DFT results

crystal & symmetry & system & theory & remark & result \\
\hline
the gas-phase dissociation P(OMe)⁺ → P⁺ + OCH3 & - & - & ωB97M-V//ωB97X-D3(BJ) & not checked against measurements & dissociation energy D_0 5.77 eV \\
Zn substituting for one Si atom at a depth of 3.1 Å in Si-terminated PtSi(011) & - & unit cell with b < a < c & rev-vdW-DF2 & - & height h of Zn above the top atoms of the bare surface -3.04 angstrom; Δr(Zn) relative to the lattice site 0.04 angstrom; Zn–Pt nearest-neighbour distance 2.50 angstrom; Zn–Si nearest-neighbour distance 2.85 angstrom; q$_{Bader}$(Zn) 0.55 e; maximum host-atom displacement 0.16 angstrom \\
bare Al(111) & - & surface Al atom (bonded to 9 Al, and to Cl and Mo of the adsorbate; 0.1 Å above the adsorbate-free surface's top heavy atom) beside the adsorbed product of the step MoOCl4 → MoOCl3* + Cl*, coverage 0.91 per nm² & RPBE ΔSCF on r²SCAN+rVV10 geometries & its lab check passed, but had no case like this; the product may have lower forms & Al 2p3/2 core-level binding energy (CLBE, Fermi-level reference, aligned to one measured peak) 72.85 eV; E$_B$(Al 2p3/2) − E$_B$(substrate Al 2p3/2) 0.21 eV \\
pair of neutral Mg and Mn atoms in vacuum & - & lowest-energy state found, with respect to the isolated atoms & scalar-relativistic r²SCAN & not checked against measurements & V(r = 0.15 Å) 10313.7 eV; V(r = 0.2 Å) 5878.0 eV; V(r = 0.25 Å) 3708.5 eV; V(r = 0.3 Å) 2521.5 eV; V(r = 0.35 Å) 1713.3 eV; V(r = 0.4 Å) 1184.8 eV \\
α-cristobalite SiO$_2$(101) with 4.9 Q³ silanols/nm² & - & Cl atom (in BCl2; bonded to B; one of 2 alike) of the adsorbed product of the step O-H* + BCl3 → O-BCl2* + HCl, adsorbate coverage of 0.61 per nm² & r²SCAN ΔSCF on r²SCAN+rVV10 geometries & not checked against measurements; the product may have lower forms & Cl 2p3/2 core-level shift (CLS) from the line of Cl bound to B in gas-phase BCl$_3$ -0.95 eV; initial-state Cl 2p3/2 chemical shift referenced to B-bonded Cl in the free BCl$_3$ molecule -0.28 eV; final-state effect on the Cl 2p3/2 core-electron binding energy shift from Cl bonded to B in gaseous BCl$_3$ -0.67 eV \\
SiH$_2$OH* fragmentation step giving SiH$_2$* + OH* on an Mo(321) slab & - & - & RPBE//rev-vdW-DF2 & not checked against measurements & ΔE$_{rxn}$ (species adsorbed separately) -0.62 eV \\
In-Ga-Zn oxide (amorphous, 2:1:1 metal atomic ratio) & - & O atom (neighbours Ga at 1.83 Å (which has 4 O), Zn at 1.92 Å (3 O), Zn at 1.97 Å (3 O); 3.11 Å from the defect) at an O vacancy (charge +1; the missing O was bonded to 3 In and 1 Zn; nearest metals Zn at 1.9 Å, In at 2.0 Å, In at 2.4 Å, In at 2.7 Å and Zn at 3.5 Å) & HSE06 on r²SCAN geometries & a learned potential made the glass; this form is never the stable one in HSE06 & s-projected atomic spin population (PAW sphere) 0.005 electrons; p-electron spin moment of the atom within its PAW sphere 0.045 electrons \\
the reaction SiH2F* → SiH2* + F* on Si-terminated NiSi2(111) & - & - & harmonic transition-state theory on rev-vdW-DF2 & this method missed its lab check on barriers & 200 °C forward rate constant, log10(k/s⁻¹) 3.8; 300 °C forward rate constant, log10(k/s⁻¹) 5.3; 400 °C forward rate constant, log10(k/s⁻¹) 6.3; lg(k$_{rev}$/s⁻¹) at 300 °C, site-normalised, unit coverages 4.6 \\
monoclinic hafnium oxide & - & Al–H defect pair (Al$_{Hf}$–H$_{i}$), charge -2, C1 symmetry, atom: the defect's H, with 3 Hf and 6 O as neighbours & DFT (r2SCAN) & - & highest single-atom vibrational wavenumber with all other atoms frozen 1391 cm⁻¹; Einstein wavenumber along the intermediate principal axis (all other atoms fixed) 1290 cm⁻¹; single-atom vibrational frequency in the softest direction with all other atoms frozen 918 cm⁻¹ \\
bare CoSi$_2$(111) slab whose topmost trilayer is Si–Co–Si & - & F atom (bonded to C; one of 2 alike) of intact adsorbed CF2, adsorbate coverage of 0.91 per nm² & r²SCAN ΔSCF on r²SCAN+rVV10 geometries & its lab check passed, but had no case like this; at best metastable, as a reacted form is lower & F 1s core-level binding energy (CLBE, Fermi-level reference, aligned to one measured peak) 685.59 eV \\
Ge–Si bond-breaking reaction of the SiGe model cluster Ge(SiH$_3$)(OH)$_2$-SiH$_3$ with HO$_2$⁻ (O–O bond retained) in water & - & plus 3 explicit H2O, etchant conc. 1 M, proceeding associatively & LC-ωPBE-D3(BJ)/SMD//B3LYP-D4 & this method missed its lab check; the change with temperature is unreliable; ωB97M-V's barriers for Ge and SiGe are far above those from measured etch rates & log10 of the Eyring rate constant per bond (s⁻¹) at 80 °C and 1 M etchant -3.5 \\
adsorbed cyclo-CH$_2$CH$_2$CH$_2$CH$_2$CHCH on the Si-terminated (210) surface of TiSi (indexed with b < c < a) & - & - & optB88-vdW//rev-vdW-DF2 & the same calculation in rev-vdW-DF2 missed its lab check on binding energies & harmonic-oscillator adsorption free energy at 10 Pa, 200 °C 0.32 eV; harmonic-oscillator adsorption free energy at 10 Pa, 300 °C 0.56 eV; harmonic-oscillator adsorption free energy at 10 Pa, 400 °C 0.80 eV \\
H$_3$PO$_4$-assisted hydrolysis of the Si–N bond in the silicon nitride cluster model Si(NH$_2$)$_3$-NH$_2$ in aqueous solution & - & 3 additional explicit waters, etchant concentration 1 mol/L, associative mechanism, alternative to the lowest-energy path located & DLPNO-CCSD(T)/CBS//B3LYP-D4 plus ωB97M-V/SMD solvation & this method missed its lab check; ωB97M-V's Si-N barriers are far below those from measured etch rates & Gibbs free energy barrier at 25 °C (largest rise from the reactants or any preceding minimum) 44.3 kJ mol⁻¹ \\
bare Rh(111) surface & - & Mo atom (in Cl4Mo; bonded to 4 Cl, and to 3 Rh of the surface) of the adsorbed product of the step MoCl5 → MoCl4* + Cl*, adsorbate coverage of 1.01 per nm² & PBEsol ΔSCF on r²SCAN+rVV10 geometries & not checked against measurements; the product may have lower forms; about the mean of a spin-split line; less sure for a transition metal in a compound & Mo 3d5/2 core-level shift vs. Mo bonded to 6 C in gaseous molybdenum hexacarbonyl (adsorbate-free surface work function added) -1.13 eV \\
Y$_2$Rh$_3$Sn$_5$ & No. 36 & r2SCAN-optimized geometry with lattice parameters a < c < b & DFT (r2SCAN) & - & resistivity–mean free path product for transport along a, constant-λ approximation 10.8 ×10⁻¹⁶ Ω m²; ρλ along the b axis at constant λ 91.3 ×10⁻¹⁶ Ω m²; product of bulk resistivity and electron mean free path for current along c, with constant mean free path 36.5 ×10⁻¹⁶ Ω m²; resistivity-mean free path product ρλ in the constant-λ approximation (from the orientationally averaged conductivity) 22.9 ×10⁻¹⁶ Ω m² \\
ordinary-density a-SiO$_2$ from a bond-switching model, with one extra Mg atom & - & E$_F$ at midgap & DFT (r2SCAN) & not checked against measurements; the glass is a bond-switching model & energetically favoured charge state 2 e \\
In-Ga-Zn oxide (amorphous, 1:3:2 metal atomic ratio) & - & O atom (bonded to 1 In, 1 Ga and 1 Zn; 3.64 Å from the defect) at interstitial H (charge -1; as H on metal; nearest metals Zn at 1.7 Å, Zn at 1.7 Å, Ga at 2.8 Å, Ga at 3.0 Å and Ga at 3.4 Å) & LAK on r²SCAN geometries & such values missed their lab check; a learned potential made the glass; usually not the lowest form at this charge & oxygen-17 quadrupolar coupling C_Q 4.24 MHz \\
a-InZnO (In:Zn = 1:1) & - & O atom (bonded to 3 In and 1 Zn; 3.86 Å from the defect) at interstitial H (charge +1; as a hydroxyl; nearest metals Zn at 2.5 Å, In at 2.6 Å, In at 2.6 Å, Zn at 2.6 Å and Zn at 2.9 Å) & HSE06 on r²SCAN geometries & such values missed their lab check; a learned potential made the glass; includes a lasting rearrangement of the glass & oxygen-17 quadrupolar coupling C_Q 2.29 MHz \\
gas-phase Nb(CH₃)₃Cl₂ + AlCl₃ ligand-exchange product complex before dissociation into Nb(CH₃)₂Cl₃ and Al(CH₃)Cl₂ & - & spin singlet & PBE0-D3(BJ)//ωB97X-D3(BJ) & not checked against measurements & H(298 K) − ΣH(free reactants, 298 K) -65.4 kJ mol⁻¹ \\
the reaction CH* → C* + H* on Si-terminated C49-TiSi2(021) (axes a < c < b) & - & - & rev-vdW-DF2 & - & d(C–H) at the transition state for the bond being cleaved 1.61 angstrom; imaginary frequency of the transition state (magnitude, rigid slab) 1209 cm⁻¹; transition-state net Bader charge of the adsorbate -2.15 e; ΔZPE‡ (forward) -0.15 eV \\
HCl on unpassivated, bare Pt(111) & - & undissociated, 0.94 molecules/nm² & rev-vdW-DF2 & the same calculation in r2SCAN+rVV10 missed its lab check; at best metastable, as a reacted form is lower in r2SCAN+rVV10 & binding energy to the surface (negative if bound) -0.26 eV \\
3-atom Cu nucleus on H-terminated Si(110) (1 H per top Si) & - & most stable 3D or vertical isomer & r²SCAN+rVV10 & - & shortest Cu-Cu bond length in the cluster 2.29 angstrom; min. distance to a surface hydrogen atom 1.58 angstrom; net atomic charge summed over the cluster, Bader method 0.08 e; Hirshfeld-partitioned net spin moment on the supported cluster 0.4 μ_B; adhesion energy relative to the free cluster frozen in its supported geometry (positive = bound) 2.59 eV \\
(100) facet of δ-Ni$_2$Si (b < a < c setting), Ni-terminated, with adsorbed CN & - & slab cell with a surface area of 1.05 nm² & r²SCAN+rVV10//rev-vdW-DF2 & not checked against measurements & coverage-dependent average formation energy per adsorbate, θ = 1.0 nm⁻², relative to CH$_4$, NH$_3$ and H$_2$ in the gas phase 2.12 eV; coverage-dependent average formation energy per adsorbate, θ = 1.9 nm⁻², relative to CH$_4$, NH$_3$ and H$_2$ in the gas phase 2.15 eV; coverage-dependent average formation energy per adsorbate, θ = 2.9 nm⁻², relative to CH$_4$, NH$_3$ and H$_2$ in the gas phase 2.39 eV; coverage-dependent average formation energy per adsorbate, θ = 3.8 nm⁻², relative to CH$_4$, NH$_3$ and H$_2$ in the gas phase 2.55 eV; coverage-dependent average formation energy per adsorbate, θ = 4.8 nm⁻², relative to CH$_4$, NH$_3$ and H$_2$ in the gas phase 2.65 eV; coverage-dependent average formation energy per adsorbate, θ = 5.7 nm⁻², relative to CH$_4$, NH$_3$ and H$_2$ in the gas phase 2.72 eV \\
CH$_2$-bridged OSG (SiCOH) with CH$_2$ at 25% of the bridging sites (modeled as Si$_{32}$C$_{16}$O$_{48}$H$_{32}$) & - & one HF molecule, one amorphous cell, at its Si7O7 ring bottleneck, nearest atom 2.42 Å from the center in the gas-free matrix, minimum penetrant–matrix distance H–O 1.59 Å & r²SCAN on r²SCAN+rVV10 geometries & not checked against measurements; the glass is a bond-switching model & permeation energy barrier ΔE$_{perm}$ (top of the easiest pathway through the glass, with the free gas as zero) -0.08 eV; E$_a$ for diffusion (highest transition state on the easiest route through the glass vs. the most stable site) 0.39 eV \\
CC(O)CHC(CF$_2$)O* fragmentation step giving CHC(CF$_2$)O* + CCO* on an Cu(111) slab & - & - & RPBE//rev-vdW-DF2 & not checked against measurements & ΔE$_{rxn}$ (species adsorbed separately) -0.57 eV \\
interstitial O near the interface of SiO2 on Si3N4 & - & 0.5 Å into the amorphous Si3N4 from interface 1, bonded to 2 Si at charge +1, bonded to 2 Si at charge -2 & hybrid DFT (HSE06) & one site in one model; the defect moves or rebonds away from this site; its depth differs with its charge; this method missed its lab check; includes rebonding & optical (vertical) transition level ε$_{opt}$(-1→-2) with respect to the valence band maximum of amorphous Si$_3$N$_4$ 4.16 eV; relaxation energy after the vertical transition from charge -1 to -2 2.32 eV; optical (vertical) transition level ε$_{opt}$(-2→-1) with respect to the valence band maximum of amorphous Si$_3$N$_4$ 0.23 eV; relaxation energy after the vertical transition from charge -2 to -1 1.61 eV; mass-weighted atomic displacement on charge capture or emission, ΔQ (-1/-2) 6.4 amu^½ Å \\
perovskite polymorph of SrHfO$_3$ & - & space group Pnma, unstressed, pseudo-cubic axes ordered a ≤ b ≤ c, fixed-strain monodomain response at 0 K & DFT-LDA & - & smallest eigenvalue of the static dielectric tensor 25.7; principal static dielectric constant ε$_2$ (ε$_1$ ≤ ε$_2$ ≤ ε$_3$) 28.4; largest principal static dielectric constant 29.2 \\
a single Cu adatom on 4H-SiC(0001), with one H on each top Si atom & - & unreacted with the surface & DFT (PBEsol) & the same calculation in r2SCAN+rVV10 missed its lab check & E$_{bind}$ vs. free atom (> 0 if bound) 1.02 eV \\
aqueous reaction [HfF(OH)$_4$(H$_2$O)]⁻ (OC-6, S = 0) → [HfF(OH)$_4$]⁻ (TBPY-5, S = 0) & - & stoichiometry completed with H₂O(l) & r²SCAN-D4/SMD//B3LYP-D4 with no outer waters & not checked against measurements & standard-state Gibbs free energy change (25 °C) 8.6 kJ mol⁻¹ \\
surface step Al(Me-amd)(C$_2$H$_5$)$_2$* → Al(C$_2$H$_5$)$_2$* + Me-amd* on the Al/Ir-terminated IrAl(110) surface & - & Me-amd: N,N'-dimethylacetamidinate & optB88-vdW//rev-vdW-DF2 & this method puts whole depositions too far uphill & ΔE$_{rxn}$ (species adsorbed separately) 0.10 eV \\
β-gallium oxide & No. 12 & Mg on the Ga site (Mg$_{Ga}$), charge 0, spin 1/2, on the Ga site with 6 O at a mean 2.00 Å, about C1 symmetry, nucleus: Ga with 4 O at 1.81 to 1.92 Å, 1.92 Å from the atom with the most spin & PBEsol on HSE06 geometries & the isotropic part lacks core polarization & Fermi contact term for ⁶⁹Ga -56.6 MHz; ⁶⁹Ga anisotropic hyperfine parameter b (A∥ = a + 2b) 1.78 MHz \\
bare Ir(111) & - & C atom (in C6H18N3Sn; bonded to 3 H and N; one of 6 alike) of reacted Sn(NMe2)4 (split into C6H18N3Sn (on Ir) and C2H6N (on Ir)), coverage 0.98 per nm² & r²SCAN ΔSCF on r²SCAN+rVV10 geometries & its lab check passed, but had no case like this; other products may be lower & C 1s core-level binding energy (CLBE, Fermi-level reference, aligned to one measured peak) 285.29 eV \\